Computed values

## hexagonal close-packed zirconium(0001), 15.4 Å slab
DFT-PBEsol results
mean distance to the nearest neighbour: 3.070 Å
distance between the film's outermost nuclei: 12.57 Å
shortest distance between two atoms: 3.027 Å